DFT results

La$_{3}$Ir$_{2}$Ga$_{9}$ in #71; r²SCAN; mean Bader basin volume V$_{Bader}$ of La: 21.4 Å^3; mean Bader basin volume V$_{Bader}$ of Ir: 23.4 Å^3; mean Bader basin volume V$_{Bader}$ of Ga: 17.8 Å^3